First-principles data

Task: estimate the r2SCAN result for GaSbO3 (Cc).
Answer: bulk modulus K 42 GPa

Q: What does r2SCAN give for Ti2VGe2 (P4/mbm)?
A: The bulk modulus K is 139 GPa.